Computed values

wurtzite GaN (P63mc), Cd on Ga's site next to O on N's site, charge 0, atom: N with 3 Ga at 1.89 to 1.90 Å and 1 Cd at 2.16 Å, 2.2 Å from the defect / r2SCAN / net Bader charge on N in the ground state: -1.58 e / Bader charge difference Δq of N (defective minus pristine crystal): 0.03 e
O_i near SiO2 on polar-face 4H-SiC (model 3), 1.0 Å into the amorphous SiO2 from interface 1, the Si face, (0001), of 4H-SiC against SiO2, bonded to 2 Si at charge 0, bonded to 2 Si at charge -2, Fermi level at the VBM of 4H-SiC, against O2 molecules / HSE06 (remark: one site in one model; the defect moves or rebonds away from this site; not checked against measurements) / formation energy, charge state 0: -3.58 eV / formation energy, charge state -2: 3.73 eV
reaction 1/2 [Al(N(CH3)2)3]2(g) + Ni(CH2CHCH2)2(g) → NiAl(s) + 3 CH3NCH2(g) + 2 C2H2(g) + 3/2 H2(g) + 2 CH3(g) / optB88-vdW//rev-vdW-DF2 (remark: this method missed its lab check, putting depositions too far uphill) / electronic energy change of the reaction, ΔE: 10.64 eV / reaction free energy at 200 °C with each gas at 1 bar: 4.37 eV / reaction free energy at 300 °C with each gas at 1 bar: 3.26 eV / reaction free energy at 400 °C with each gas at 1 bar: 2.15 eV
V_O–2H complex near the interface of SiO2 on the polar GaN faces, depth 1.4 Å in a-SiO2 from interface 2 with the N face (000-1) of GaN / HSE06 (remark: one site in one model; shallow levels aren't counted; the passivant doesn't stay bonded at the defect; a nearby site is lower; a lower state of another sort isn't counted; includes a wider rearrangement of the stack) / lowest-energy charge state with the Fermi level at the GaN valence band edge: 4 e / charge state with the lowest formation energy for EF at the CBM of GaN: 0.00 e
elementary step CH3CH2OH(ad) → CH3CH2O(ad) + H(ad) on acac-modified Mo(110) (ligand density 2.3 nm⁻²), 1.75 nm² cell, acac: acetylacetonate / r2SCAN+rVV10//rev-vdW-DF2 (remark: the same calculation in rev-vdW-DF2 missed its lab check on clean surfaces' barriers; the layer has a lower arrangement that the search missed; the barrier may be too high, as the path starts above the reactants' lowest state; the clean surface's cell may differ in width) / ΔETS relative to the clean surface (gas-phase reference for both): 0.34 eV
rutile GeO2 (P42/mnm), vanadium (V, which isn't a vacancy) on Ge's site, charge -1, spin 1, about D2h symmetry, nucleus: O with 3 Ge at 1.87 to 1.92 Å, 3.94 Å from the atom with the most spin, mean of 8 alike / HSE06 / ¹⁷O HFC principal value Aii (lowest in magnitude): -0.28 MHz / ¹⁷O HFC principal value Aii (second largest in magnitude): -0.33 MHz / oxygen-17 hyperfine interaction tensor eigenvalue farthest from zero: -0.85 MHz / core-polarization contribution to the ¹⁷O isotropic hyperfine coupling constant: 0.03 MHz
orthorhombic dinickel silicide (Ni2Si) (Pnma), vacancy-mediated Bi diffusion, Bi_Ni + V_Ni start, lowest-energy pair with Bi on the Si site, axes b < a < c / optB86b-vdW on r2SCAN geometries (remark: not checked against measurements; an upper bound; activation energies built on it missed their lab check) / Em along [010]: 1.91 eV / upper bound on the migration barrier for three-dimensional diffusion: 2.08 eV / highest saddle-point energy for solute jumps, relative to the most stable solute–vacancy pair: 1.10 eV
Ta(110) clean surface, reaction TaCl5 → TaCl4* + Cl* (dissociative adsorption), surface supercell of 1.23 nm² / r2SCAN+rVV10 (remark: not checked against measurements) / E_ads of the unreacted molecule (negative = bound): -5.72 eV / energy change from the separated reactants to the product, at the best site located: -6.19 eV
interstitial nitrogen in an amorphous Ta2O5 stack between TiN(001) electrodes, enriched by 5.2 O per nm², at interface 1, 0.8 Å away from the last atomic plane of the electrode, 8.6×10¹³ cm⁻² / PBEsol (remark: one site in one model; another form of the defect shifts it differently; only its sign was checked against measurements) / shift of the metal/oxide barrier for electrons (positive toward higher effective work function): 0.02 eV
magnesia (MgO), B-B pair (B_{Mg}–B_{Mg}), charge +1, spin 1/2, about C2 symmetry, nucleus: O with 1 B at 1.49 Å and 5 Mg at 2.10 to 2.41 Å, 1.49 Å from the atom with the most spin, mean of 2 alike / r2SCAN on HSE06 geometries (remark: this charge is never the stable one) / e²qQ/h for ¹⁷O: -4.47 MHz / net unpaired spin inside the atomic Voronoi polyhedron: 0.059 electrons
amorphous In-Ga-Zn oxide (In:Ga:Zn = 10:1:1), O atom (bonded to 3 In and 1 Ga at 1.89 to 2.51 Å), defect-free, quenched sample 5 / r2SCAN (remark: such values missed their lab check; a learned potential made the glass) / ¹⁷O QCC (C_Q): -1.38 MHz / quadrupolar asymmetry: 0.53
a-InGaZnO (In:Ga:Zn = 3:2:1), O atom (neighbours Ga at 1.90 Å (which has 5 O), Zn at 1.99 Å (5 O), In at 2.10 Å (6 O); 2.47 Å from the defect) at an O vacancy (charge 0; the missing O was bonded to 1 In and 2 Ga; nearest metals Ga at 1.5 Å, Ga at 1.7 Å, In at 2.7 Å, Ga at 3.3 Å and Zn at 3.6 Å), convolved with a 1 eV broadening function, energies calibrated on the observed peak of ZnO / r2SCAN with half a core hole (remark: not checked against measurements; a learned potential made the glass) / O K-edge absorption cross section at the 1st of 3 peaks: 1.23 Mb / O K-edge XAS peak cross-section (peak 2 of 3): 0.82 Mb / O K-edge XANES peak cross-section (peak 3 of 3): 0.92 Mb
otherwise Cl-passivated Ge(001)-2×1 surface, reaction SnCl4(g) → SnCl3* + Cl* (dissociative adsorption) at the two atoms of one dimer (bare Ge and bare Ge), surface supercell of 2.56 nm² / rev-vdW-DF2//r2SCAN+rVV10 (remark: r2SCAN+rVV10 missed its lab check on barriers) / activation energy with respect to the adsorbed reactant: 0.19 eV / energy of the transition state above the separated reactants: -0.45 eV / Ea,rev (from an intermediate): 1.11 eV / overall barrier height, largest energy difference between any state and a later, higher one: 0.19 eV
Sn substituting for Ir at the Σ5 (310)[001] symmetric tilt grain boundary in IrAl with the CsCl structure, one solute per 0.85 nm² of boundary area / PBEsol (remark: not checked against measurements) / minimum segregation energy over all sites, relative to a substitutional site in bulk IrAl (negative if bound): -2.74 eV
molybdenum on the Al sublattice at the Σ5 (310)[001] symmetric tilt grain boundary in L1₂-ordered Al3Sc, areal solute density 0.95 atoms/nm² / r2SCAN (remark: not checked against measurements) / energy of segregation from the same kind of site in bulk Al3Sc to the most stable site (negative if bound): -1.57 eV
a-InGaZnO (In:Ga:Zn = 1:4:1), O atom (bonded to 1 In, 1 Ga and 2 Zn at 1.88 to 2.42 Å), quenched structure 3, no defects / r2SCAN (remark: such values missed their lab check; a learned potential made the glass) / ¹⁷O QCC (C_Q): 4.64 MHz / quadrupolar asymmetry: 0.33